DFT results

formula, symmetry, case, method, "average of the principal surface stresses (mean of both faces, tension positive) [N/m]"
(331)-oriented As1 Cu3 O4 surface, P-43m, "O-terminated, with O, 2 Cu (out of Cu3As) and O beneath and, on the other side, terminated by CuAs (out of Cu3As), with 2 O and Cu3As beneath", DFT-r2SCAN, 1.4
(100)-oriented C1 N7 Ta8 surface, Fm-3m, "Ta4N4-terminated, with Ta4CN3 beneath and, on the other side, Ta4CN3-terminated, with Ta4N4 beneath", DFT-r2SCAN, 8.0
(20-21)-oriented H14 Mg3 Yb4 surface, P-62m, "terminated by 3 H (out of 5 H), with H beneath and, on the other side, terminated by 2 H (out of 5 H), with H beneath", DFT-r2SCAN, 1.2
(01-11)-oriented Ba2 Fe3 La1 O9 surface, P-3m1, "terminated by Fe3O5 (out of Fe3O6), with Ba2LaO3 beneath and, on the other side, terminated by O (out of Fe3O6), with Ba2LaO3 beneath", DFT-r2SCAN, 0.2
(20-1)-oriented O5 Sc5 Si1 surface, C2/m, "terminated by a half layer of Sc, with O beneath and, on the other side, terminated by a half layer of Sc, with Sc2O3 beneath", DFT-r2SCAN, 1.3